[r2SCAN meta-GGA] LaOBiTe2 (110) (P4/nmm), slab thickness = 6.4 Å: electron work function = 3.52 eV
[r2SCAN meta-GGA] Ni2Ge (Pnma), (010) surface, 5.7 Å film: electron work function = 4.83 eV
[GGA-PBE] Au, (111) surface slab, around 12 angstroms thick, outermost gold swapped out for palladium: electron work function = 5.15 eV
[r2SCAN meta-GGA] CoGa, (110) surface slab, around 12 angstroms thick, outermost gallium swapped out for titanium: electron work function = 4.78 eV
[DFT-LDA] ZrTiSe2Te2, two-dimensional structure (remark: doubtful): electron work function = 5.34 eV
[GGA-PBEsol] Sn3S4Se2, chlorine dopant on a sulfur site (ClS) (site 2 of 4) in a sheet, substitution level 1/12 (remark: doubtful): electron work function = 5.16 eV
[BLYP+D3] Zn2PBr (R3m), two-dimensional structure, 2 layers thick (remark: doubtful): electron work function = 3.81 eV
[r2SCAN meta-GGA] D022 VAl3 (100), slab thickness = 5.7 Å: electron work function = 4.46 eV
[GGA-PBE] TeSe (100) (C2), slab thickness = 11.1 Å: electron work function = 5.08 eV
[r2SCAN meta-GGA] Pb3STe2 (100) (I4/mmm), slab thickness = 6.7 Å: electron work function = 4.39 eV
[r2SCAN meta-GGA] VMoN2 (10-10) (P-3m1), slab thickness = 9.6 Å: electron work function = 4.29 eV
[GGA-PBEsol] HfN (11-20) (P6_3mc), slab thickness = 3.5 Å: electron work function = 3.59 eV; vs experiment: HfN (Fm-3m): work function 3.7 eV
[GGA-PBE] α-Zr (P63/mmc), (11-20) surface, 8.1 Å film: electron work function = 3.11 eV; vs experiment: Zr (P63/mmc): work function 3.96 eV (photoelectric)
[GGA-PBEsol] AsP (11-20) (R3m), slab thickness = 16.3 Å: electron work function = 4.86 eV
[revPBE+D3(BJ)] CaBi2 (001) (Cmcm), slab thickness = 9.1 Å: electron work function = 3.44 eV
[DFT-LDA] Al2Cu (P2/m), (001) surface, 6.6 Å film: electron work function = 4.46 eV